Calculated properties

- chalcopyrite MgSiAs2(110) (space group I-42d, no. 122): r2SCAN+rVV10 valence band maximum below the vacuum level 5.49 eV
- Cd11In(CN2)12 (space group C2/m, no. 12): B3LYP theoretical band-gap energy 1.17 eV
- InSbTe4 (space group C2/m, no. 12), neutral tellurium monovacancy (VTe): r2SCAN+rVV10 net magnetic moment of the vacancy supercell relative to the pristine supercell 0.00 μB
- Li16Tl15AgZn16S32 (space group P1): r2SCANh magnetic moment per atom 0.00 μ_B/atom
- K3GaSe3 (space group P21/c, no. 14): r2SCAN+rVV10 E_f -1.27 eV/atom
- BaPd5Si2 (space group Immm, no. 71): DFT (r2SCAN) E_f -0.70 eV/atom
- CaCO3 (space group P-1): DFT (r2SCAN) B_0 64 GPa [experiment: CaCO3 (calcite, R-3c): bulk modulus = 76.8 GPa]
- sulvanite Cu3TaTe4(100): HSE06, as a correction to r2SCAN electron affinity (EA) from the HSE06 hybrid functional 2.98 eV, ionization energy of the lowest-energy surface (HSE06) 4.84 eV
- MnCo4Ga3 (space group Pmmm, no. 47): DFT (r2SCAN) calculated density 8.83 g/cm³, formation energy with respect to competing phases 8 meV per atom, cohesive energy of the solid 4.04 eV/atom, DOS at E_F 0.35 per eV per atom
- Mg2GeSiN4(210) (space group Pmn21, no. 31): DFT (r2SCAN) surface formation energy 1.75 J/m2
- BaGa2B2O7 (space group Cmcm, no. 63): DFT (r2SCAN) magnetic moment per atom 0.00 μ_B/atom
- La36W5MoO72 (space group P-1): DFT (r2SCAN) magnetic moment per atom 0.00 μ_B/atom
- Al2GeTe (space group I-42d): hybrid DFT (HSE06) theoretical band-gap energy 1.64 eV
- Pd3Tl2Se2 (space group R-3m, no. 166): DFT (r2SCAN) V/N 21.2 Å3/atom
- MgAs2(110) (space group I4122, no. 98): DFT (r2SCAN) surface formation energy 0.62 J/m2
- TbFe2B2 (space group I4/mmm, no. 139): DFT (r2SCAN) (remark: 4f moments left out; the magnetic order is undecided) magnetic moment per atom 0.58 μ_B/atom